DFT results

compound; symmetry; case; experimental value; theory; computed minimum direct band gap [eV]
Zn2SeTe; Pm; under biaxial strain of -1.5% in the (001) plane; unstrained ZnSe0.5Te0.5 (alloy, F-43m): band gap 2.3 eV; HSE06@PBE; 1.894